Simulation summary

Formula	Case	Theory	Remark	Net Mo growth per cycle (300 °C) [atoms/nm²]
Mo-on-Mo(110) thermal ALD (MoH(C5H5)(CO)3 → O₂ → NH₃)	doses: 10 Pa for 2 s then 100 Pa for 10 s then 100 Pa for 10 s, with 5 s purges	a mean-field microkinetic model on rev-vdW-DF2 (worse than guessing on published processes)	this model missed its lab check; the model has no sink for the precursor's carbon, so any that stays limits growth; saturation is unsure, as dense layers rebuild the surface; self-limited growth, with solid MoO2 favoured	5.8